* a-LaAlO3, reaction Al-O + H2O → Al-OH + H-O of one molecule with one Al-O bond, at one 1.71 Å bond picked for a low transition state, with the attacked Al bonded to 4 O, and the leaving O to 1 Al and 2 La at angles of 128° and 130° to the bond: r2SCAN+rVV10 (remark: this method missed its lab check on reaction energies; a learned potential made the glass; other bonds change too; the search is unsure in glasses with a metal; the attacked bond doesn't fully break; includes a lasting rearrangement of the glass) ΔrE relative to the infinitely separated molecule and glass, negative if exoergic -0.80 eV
* bare monoclinic ZrO2(001), etch step *OH + *OH → *O + H2O(g) (H2O forming from OH and a neighbouring OH; once the site has reacted with 2 HCl), 1.07 nm² cell: HSE06-D3(BJ)//r2SCAN+rVV10 (remark: not checked against measurements; the initial surface may have a lower form; the surface is metastable, as it has a lower form) reaction energy E_rxn with the separated products as the final state 1.77 eV
* reaction Mo(OH)Cl4* + H* → MoCl4* + H2O* on Mo/Si-terminated tetragonal MoSi2(110): r2SCAN+rVV10//rev-vdW-DF2 (remark: this method puts whole depositions too far uphill) ΔE of reaction with adsorbates at infinite separation -0.10 eV
* amorphous SiO2 (4.1 OH/nm²), etch step (*O)2Si(OH)2 + H2O(g) → (*O)Si(OH)3 + *OH (H2O breaking the Si-O back bond), at a site where one Si atom starts bonded to O at 1.60, O at 1.63, O at 1.64, O at 1.64 Å, 1.45 nm² cell: rev-vdW-DF2//r2SCAN+rVV10 (remark: not checked against measurements; one patch of a glass that a learned potential made; one site of one small amorphous model; the surface is metastable, as it has a lower form) E(product) − E(separated reactants) -0.26 eV, ΔE_rxn (separated reactants → product, most favourable site found) -0.49 eV